HSE06 ΔSCF on r²SCAN+rVV10 geometries run on hydroxylated m-ZrO₂(1̄11) slab with 4.5 bridge-bonded OH per nm² of surface, C atom (bonded to 3 H and C) of intact adsorbed SiMe3(OEt), at a coverage of 0.75/nm² (remark: its lab check passed, but had no case like this; a bond of the surface opens) finished: core-level C 1s binding energy (from the vacuum level of the adsorbate-free surface, calibrated to one measured line) = 290.30 eV
r²SCAN ΔSCF on r²SCAN+rVV10 geometries run on surface-hydroxylated anatase TiO₂(001) (4.7 OH_t/nm²), O atom (in C3H9O3Ti; bonded to C and Ti; one of 2 alike) of the adsorbed product of the step O-H* + Ti(OMe)4 → O-Ti(OMe)3* + MeOH, at a coverage of 0.78/nm² (remark: not checked against measurements; the real surface's full reconstruction is left out; the product may have lower forms) finished: core-level O 1s binding-energy shift (relative to O bonded to C and Ti in gaseous Ti(OMe)4) = 0.14 eV, initial-state part of the O 1s shift (relative to O bonded to C and Ti in gaseous Ti(OMe)4) = 1.40 eV, final-state (screening) part of the O 1s shift (relative to O bonded to C and Ti in gaseous Ti(OMe)4) = -1.26 eV
ωB97M-V/SMD//B3LYP-D4 run on F⁻-induced Ge–N scission under aqueous conditions in the GeF₃-NH₂ cluster model of an oxidized germanium nitride surface, 1 M etchant, 3 more waters treated explicitly, associative channel (remark: this method missed its lab check) finished: Gibbs energy of the reactant complex relative to the separated reactants (25 °C) = 26.7 kJ/mol, Gibbs energy of the first intermediate relative to the separated reactants (adduct, 25 °C) = -11.9 kJ/mol, Gibbs energy of the second transition state relative to the separated reactants (2 H transfers, 25 °C) = 6.2 kJ/mol, Gibbs energy of the second intermediate relative to the separated reactants (adduct, 25 °C) = -33.8 kJ/mol, Gibbs energy of the third transition state relative to the separated reactants (2 H transfers, 25 °C) = -22.3 kJ/mol, Gibbs energy of the third intermediate relative to the separated reactants (adduct, 25 °C) = -46.0 kJ/mol
hybrid DFT (HSE06) run on Ga3AlP4 in P-43m, Ca on Ga's site, an ordered alloy (remark: not checked against measurements) finished: emission width at 300 K (electron capture at charge 0) = 0.27 eV
ωB97M-V//ωB97X-D3(BJ) run on the gas-phase dissociation NbF5(NHMe2)⁺ (in loosely held pieces) → NbF5⁺ + HNMe2 (remark: not checked against measurements) finished: dissociation energy at 0 K = 5.50 eV
G0W0@ωB97X-D3(BJ)//ωB97X-D3(BJ) run on gaseous Rh(hfac)(CO), name: carbonyl(hexafluoroacetylacetonato)rhodium (remark: not checked against measurements) finished: binding energy of occupied level 25 (counted from the highest, with levels of like energy grouped) = 21.2 eV, binding energy of occupied level 26 (counted from the highest, with levels of like energy grouped) = 22.3 eV, binding energy of occupied level 27 (counted from the highest, with levels of like energy grouped) = 24.0 eV, binding energy of occupied level 28 (counted from the highest, with levels of like energy grouped) = 24.8 eV, binding energy of occupied level 29 (counted from the highest, with levels of like energy grouped) = 25.8 eV, binding energy of occupied level 30 (counted from the highest, with levels of like energy grouped) = 33.0 eV
r²SCAN on HSE06 geometries run on gallium nitride (GaN), complex of B incorporated on the Ga sublattice and Al incorporated on the Ga sublattice, charge +1, spin 1/2, about Cs symmetry, nucleus: Ga with 4 N at 1.93 to 2.05 Å, 5.21 Å from the atom with the most spin (remark: the isotropic part lacks core polarization; in a test radical the isotropic part was over 25% off the all-electron value) finished: isotropic ⁶⁹Ga hyperfine coupling a = -10.3 MHz, axial ⁶⁹Ga hyperfine coupling b (A∥ = a + 2b) = 1.40 MHz
r²SCAN with HSE06 band edges run on inverse spinel zinc orthostannate in P4₁22, tetragonal, interstitial Au atom, dopant-favourable growth limit, μ_Au − μ_Au(elemental) = 0 eV (remark: a lower state may be missing; not checked against measurements) finished: formation energy with Fermi level at valence band top (charge +2) = 0.50 eV, formation energy with Fermi level at valence band top (charge +1) = 1.39 eV, formation energy with Fermi level in mid gap = 3.02 eV